DFT results

Crystal  Space group  System  Method  Remark  Result
BaPt2P3  P21/c  p-type conduction  HSE06 + SOC  -  S at carrier concentration 1e+18 cm⁻³ and T = 300 K 413 uV/K; S at carrier concentration 1e+19 cm⁻³ and T = 300 K 226 uV/K; S at carrier concentration 1e+20 cm⁻³ and T = 300 K 115 uV/K; S at carrier concentration 1e+21 cm⁻³ and T = 300 K 54 uV/K
WO2(SeO3)  Cc  electrons in the conduction band  HSE06 + SOC  -  S at carrier concentration 1e+18 cm⁻³ and T = 300 K -758 uV/K; S at carrier concentration 1e+19 cm⁻³ and T = 300 K -559 uV/K; S at carrier concentration 1e+20 cm⁻³ and T = 300 K -361 uV/K; S at carrier concentration 1e+21 cm⁻³ and T = 300 K -160 uV/K
Tm2CdGe2  P4/mbm  electrons in the conduction band  HSE06  -  S at carrier concentration 1e+18 cm⁻³ and T = 300 K 0 uV/K; S at carrier concentration 1e+19 cm⁻³ and T = 300 K 0 uV/K; S at carrier concentration 1e+20 cm⁻³ and T = 300 K 0 uV/K; S at carrier concentration 1e+21 cm⁻³ and T = 300 K 2 uV/K
cesium hexafluoroniobate  R-3  p-type conduction  r2SCAN + SOC  The holes are so heavy that they may hop rather than move in bands, which the calculation assumes  S at carrier concentration 1e+18 cm⁻³ and T = 300 K 881 uV/K; S at carrier concentration 1e+19 cm⁻³ and T = 300 K 682 uV/K; S at carrier concentration 1e+20 cm⁻³ and T = 300 K 484 uV/K; S at carrier concentration 1e+21 cm⁻³ and T = 300 K 285 uV/K
LaGaTeO6  P-31c  p-type conduction  r2SCAN + SOC  -  S at carrier concentration 1e+18 cm⁻³ and T = 300 K 761 uV/K; S at carrier concentration 1e+19 cm⁻³ and T = 300 K 563 uV/K; S at carrier concentration 1e+20 cm⁻³ and T = 300 K 365 uV/K; S at carrier concentration 1e+21 cm⁻³ and T = 300 K 174 uV/K
claudetite (arsenic trioxide)  -  p-type conduction  r2SCAN + SOC  -  S at carrier concentration 1e+18 cm⁻³ and T = 300 K 680 uV/K; S at carrier concentration 1e+19 cm⁻³ and T = 300 K 482 uV/K; S at carrier concentration 1e+20 cm⁻³ and T = 300 K 286 uV/K; S at carrier concentration 1e+21 cm⁻³ and T = 300 K 111 uV/K
lanthanum oxyorthosilicate  P21/c  electrons in the conduction band  r2SCAN + SOC  The electrons are so heavy that they may hop rather than move in bands, which the calculation assumes  S at carrier concentration 1e+18 cm⁻³ and T = 300 K -788 uV/K; S at carrier concentration 1e+19 cm⁻³ and T = 300 K -590 uV/K; S at carrier concentration 1e+20 cm⁻³ and T = 300 K -392 uV/K; S at carrier concentration 1e+21 cm⁻³ and T = 300 K -195 uV/K
Ba2BiAlO6  Fm-3m  electrons  HSE06 + SOC  -  S at carrier concentration 1e+18 cm⁻³ and T = 300 K -279 uV/K; S at carrier concentration 1e+19 cm⁻³ and T = 300 K -111 uV/K; S at carrier concentration 1e+20 cm⁻³ and T = 300 K -30 uV/K